Simulation summary

When the (010) face of orthorhombic WSiGe [Pmmn, orthorhombic] (4.0 Å slab) is calculated with GGA-PBE, the density of electronic states g(E) within roughly 0.2 eV on either side of the Fermi level is 1.081 states/eV per atom.

We ran r²SCAN on a sheet of Al2Cl5F (remark: doubtful) and found that its ionization potential is 8.08 eV.

We ran AM05 on a neutral Ge vacancy (site 3 of 15) in SnGe15 [P3m1] (48-atom cell) and found that its computed energy separation between the highest filled and lowest empty states is 0.000 eV.

When a zinc-on-silicon substitution in tetragonal Pt2Si (on 1 of 8 sublattice sites) is calculated with GGA-PBE (remark: doubtful: the cell's symmetry or starting geometry may have kept it from a lower structure), the density of electronic states g(E) within roughly 0.4 eV on either side of the Fermi level is 0.290 states/eV per atom.

We ran SevenNet-l3i5+D3(BJ) (machine-learned potential) on monoclinic Bi2Sb2Se3Te2S [Cm, monoclinic] and found that its ΔH_f is -0.28 eV/atom.

When the (11-20) face of trigonal PbSbAsO6 [P312, trigonal] (5.2 Å slab) is calculated with HSE06@PBE, the ionization potential is 8.03 eV.

When the (10-10) face of trigonal MoTiN2 [P-3m1, trigonal] (9.9 Å slab) is calculated with PET-MAD-S 1.6 (machine-learned potential), the surface formation energy is 1.92 J/m2.

When cubic Ag4Br3Cl [Pm-3m, cubic] is calculated with GGA-PBE, the maximum phonon frequency at Γ (simulation cell) is 126.7 cm-1 and the AgCl–AgBr mixing energy (Fm-3m endmembers as reference) is 3.178 meV/atom.

When the (010) face of orthorhombic Al2GaSb3 [Imm2, orthorhombic] (13.1 Å slab) is calculated with GGA-PBEsol, the ionization potential is 4.72 eV.

When the (11-20) face of trigonal SnRb2F6 [P-3m1, trigonal] (9.3 Å slab) is calculated with HSE, the computed bandgap energy is 7.09 eV.

When the (001) face of pyrite-type IrO2 (4.9 Å slab) is calculated with r²SCAN, the surface formation energy is 2.01 J/m2.

When the (010) surface of PtNiSi2 [Pmn21] (10.7 Å film) is calculated with MACE-MPA-0 (machine-learned potential), the surface formation energy is 1.67 J/m2.

We ran GGA-PBE on trigonal Sn4Cu3Au [P-3m1, trigonal] and found that its density of electronic states g(E) within roughly 0.2 eV on either side of the Fermi level is 0.320 states/eV per atom.

When a nitrogen-on-oxygen substitution (3-fold site) in orthorhombic TiZr3O8 [Fmm2, orthorhombic] (on 1 of 16 sublattice sites) is calculated with GGA-PBE (remark: doubtful: it relaxed to a cell whose proportions differ from the given one's by over 8%), the total magnetization of the cell is 1 μB and the largest single-site spin moment (m_max) is 0.518 μB.

When a lead-on-gallium substitution in MAX-phase Ti2CGa (25% Pb-doped) is calculated with r²SCAN, the cell parameter a is 3.111 Å, the unit-cell edge length c is 13.48 Å, the mean distance between the dopant and its 12 nearest neighbours is 3.065 Å and the change in cell volume per atom is 3.544 %.

When VCo2NiSi2 [Pmn21] is calculated with rVV10 (remark: doubtful: it includes the strain energy of another functional's geometry), the ΔH_f is -0.40 eV/atom.

We ran DFT-LDA on the (100) face of orthorhombic Ru2TiTa [Pmma, orthorhombic] (8.8 Å slab) and found that its work function is 4.86 eV.

We ran GGA-PBEsol on a neutral titanium monovacancy (site 1 of 2) in orthorhombic Ti3NbO8 [Cmmm, orthorhombic] (relative to the pure elements, supercell of 24 atoms) and found that its formation energy E_f is 9.84 eV.

When the (010) face of orthorhombic NiFeB2 [Pmn2_1, orthorhombic] (15.3 Å slab) is calculated with GGA-PBEsol (remark: doubtful), the work function is 4.52 eV.

When a (10-10)-oriented film of YCs (≈8 Å thick, Cs → Na substitution at the outermost Cs sites) is calculated with DFT-LDA, the work function is 2.26 eV.

When the (10-10) face of 2H-SiC [P6_3mc, hexagonal] (d_slab = 8.0 Å, hydrogen termination) is calculated with GGA-PBEsol, the computed lowest direct band-gap energy E_dir is 3.075 eV. As measured, bulk SiC (3C, F-43m) has a smallest direct gap of 6.0 eV (298 K).

When a (111)-oriented film of AlSc3 (≈10-Å-thick layer) is calculated with GGA-PBE, the density of electronic states g(E) within roughly 0.2 eV on either side of the Fermi level is 1.532 states/eV per atom.

When TiSnSi2O8 [P3m1] is calculated with GGA-PBEsol (remark: doubtful: the cell and its end members may not have kept one structure), the TiSi3O8–TiSn3O8 mixing energy (P3m1 endmembers as reference) is 2.976 meV/atom.

We ran CHGNet 0.3.0 (machine-learned potential) on the (100) face of tetragonal GaIn2NSb2 [I-4m2, tetragonal] (8.2 Å slab) and found that its surface formation energy is 0.16 J/m2.